First-principles data

We ran PET-MAD-S 1.6 (machine-learned potential) on PdAu (R-3m) (+2.4% (0001) biaxial strain) and found that its strain energy is 9.500 meV per atom and its average in-plane normal stress (+ tensile, − compressive) is 3.733 GPa. We ran SevenNet-l3i5 (machine-learned potential) on SiO2 (Fddd) ([001] axis strained uniaxially by +2.4%) and found that its strain energy is 2.302 meV per atom and its uniaxial stress (tension positive) is 2.294 GPa. When Sn2GeSi (P3m1) ([0001] axis strained uniaxially by +3%) is calculated with PBE (remark: doubtful), the strain energy is 6.250 meV per atom. We ran PET-MAD-S 1.6 (machine-learned potential) on CdZn4Se5 (I-4m2) (+1.2% biaxial strain in the (001) plane) and found that its strain energy is 1.492 meV per atom and its average in-plane normal stress (+ tensile, − compressive) is 0.828 GPa. We ran PBE on rock-salt LiBr (Fm-3m) (+5.4% shear strain between [001] and [110]) and found that its strain energy is 3.664 meV per atom and its shear stress τ is 1.040 GPa. We ran rev-vdW-DF2 on a free-standing 2D crystal of Sb2Se2Te (+1.5% equibiaxial in-plane strain) and found that its strain energy is 3.533 meV per atom and its mean in-plane stress (σxx + σyy)/2 (negative in compression) is 1.228 N/m. When Pb2HfSnO6 (P4mm) (-0.5% (001) biaxial strain) is calculated with PBEsol, the strain energy is 0.706 meV per atom and the average in-plane normal stress (+ tensile, − compressive) is -1.371 GPa. When 2H-CuGaO2 (P63/mmc) (+0.5% biaxial strain in the (11-20) plane) is calculated with PET-OMAD-S (machine-learned potential), the strain energy is 0.655 meV per atom and the average in-plane normal stress (+ tensile, − compressive) is 1.901 GPa. We ran PBEsol on α-Li3N (+2% (0001) biaxial strain) and found that its strain energy is 3.943 meV per atom and its average in-plane normal stress (+ tensile, − compressive) is 2.845 GPa. When a free-standing 2D crystal of GeSb2Se4 (εyy = +2%, other strain components zero, y in-plane and ⊥ shortest lattice vector) is calculated with LDA, the strain energy is 2.469 meV per atom and the uniaxial stress as force per unit width (positive for tension) is 1.955 N/m. We ran MACE-MPA-0 (machine-learned potential) on ZrNbTi2O8 (C222) (+1.6% (010) biaxial strain) and found that its strain energy is 4.166 meV per atom and its average in-plane normal stress (+ tensile, − compressive) is 3.114 GPa. We ran CHGNet 0.3.0 (machine-learned potential) on a free-standing 2D crystal of HfMoTe4 (-0.8% equibiaxial in-plane strain) and found that its strain energy is 0.457 meV per atom and its mean in-plane stress (σxx + σyy)/2 (negative in compression) is -0.247 N/m. When CoB (Pnma) (-0.75% (001) biaxial strain) is calculated with CHGNet 0.3.0 (machine-learned potential), the strain energy is 0.802 meV per atom and the average in-plane normal stress (+ tensile, − compressive) is -2.234 GPa. We ran PBEsol on Pt6CoNiSi8 (Cm) (+3% (001) biaxial strain) (remark: doubtful) and found that its strain energy is 23.22 meV per atom. When BaCaTi2O6 (Imm2) (+2% (001) biaxial strain) is calculated with MACE-MPA-0+D3(BJ) (machine-learned potential), the strain energy is 10.45 meV per atom and the average in-plane normal stress (+ tensile, − compressive) is 6.608 GPa. When AlVC2 (P3m1) (+2% biaxial strain in the (0001) plane, other dimensions held) is calculated with PET-OMat-S (machine-learned potential), the strain energy is 13.67 meV per atom and the average in-plane normal stress (+ tensile, − compressive) is 9.220 GPa. We ran rev-vdW-DF2 on GeBiSbTe4 (R3m) ([1-100] axis strained uniaxially by +2.4%) and found that its strain energy is 2.751 meV per atom and its uniaxial stress (tension positive) is 1.171 GPa. When a sheet of Si3C5 (-1.6% biaxial strain in its plane) is calculated with PBEsol, the strain energy is 9.856 meV per atom and the mean in-plane stress (σxx + σyy)/2 (negative in compression) is -5.005 N/m. We ran PET-OMAD-S (machine-learned potential) on a free-standing 2D crystal of SnGeBi4Te8 (+2% uniaxial strain along the shortest lattice vector) and found that its strain energy is 1.608 meV per atom and its uniaxial stress as force per unit width (positive for tension) is 1.096 N/m. When Cd2AsCl (R3m) ((0001) in-plane biaxial strain of +2.4%, no out-of-plane cell relaxation) is calculated with WC, the strain energy is 11.94 meV per atom and the average in-plane normal stress (+ tensile, − compressive) is 2.651 GPa. We ran GFN1-xTB (tight binding) on Ge3Si5 (Amm2) (+4.5% biaxial strain in the (001) plane, other dimensions held) and found that its strain energy is 42.72 meV per atom and its average in-plane normal stress (+ tensile, − compressive) is 5.698 GPa. When Hf2GeSiO8 (I-4) (+0.8% (001) biaxial strain) is calculated with SevenNet-l3i5 (machine-learned potential), the strain energy is 1.750 meV per atom and the average in-plane normal stress (+ tensile, − compressive) is 3.412 GPa. When Al2PAs (P-4m2) (-2.4% (001) biaxial strain) is calculated with PBE, the strain energy is 9.888 meV per atom and the average in-plane normal stress (+ tensile, − compressive) is -3.043 GPa. We ran PET-MAD-S 1.6 (machine-learned potential) on breithauptite (NiSb) (P63/mmc) (-1% biaxial strain in the (0001) plane) and found that its strain energy is 1.849 meV per atom and its average in-plane normal stress (+ tensile, − compressive) is -1.756 GPa.